Q: What does PBEsol+DMFT give for rhombohedral NiTiO$_{3}$ [R32, #155] (-4.5% equibiaxial strain in (0001), other strain components zero) (remark: not the ground state)?
A: The largest local d moment surviving at long times in the paramagnet is 1.804 Bohr magnetons and the maximum equal-time d-shell moment is 1.865 Bohr magnetons.

Q: What does TASK give for monoclinic ScAgS$_{2}$O$_{8}$ [C2/m, #12]?
A: The calculated minimum direct band gap is 3.899 eV.

Task: estimate the optB88-vdW result for rhombohedral FeCl$_{2}$ [R$\bar{3}$m, #166].
Answer: density of states within about 0.2 eV of the Fermi energy 0.879 states/eV per atom, average band velocity magnitude at E$_{F}$ 1.374 10⁵ m/s, spin polarization near the Fermi level -100 %, Voigt–Reuss–Hill shear modulus 14.72 GPa, E$_{Hill}$ 38.01 GPa and elastic stiffness coefficient c$_{11}$ 71.14 GPa

Q: What does DFT (PBEsol) give for orthorhombic PtIrCu$_{2}$Al$_{2}$ [Fmm2, #42] (remark: without LO-TO splitting)?
A: The highest phonon wavenumber at q = 0 (without LO–TO splitting) is 395 cm⁻¹.

Q: What does DFT (PBEsol) give for hexagonal CoAl$_{5}$ [P$\bar{6}$2m, #189]?
A: The density of states within about 0.2 eV of the Fermi energy is 0.678 states/eV per atom.

Q: What does r2SCAN+rVV10 give for tetragonal VMoCo$_{8}$ [P4/m, #83] (remark: doubtful)?
A: The total magnetic moment per atom is 1.18 μ_B/atom.

Q: What does LAK give for orthorhombic ZrNbCN [Pmma, #51]?
A: The density of states within about 0.2 eV of the Fermi energy is 0.220 states/eV per atom.

Task: estimate the rVV10 result for monoclinic Co$_{3}$FeSe$_{4}$S$_{4}$ [C2/m, #12] (remark: without LO-TO splitting).
Answer: highest phonon wavenumber at q = 0 (without LO–TO splitting) 292 cm⁻¹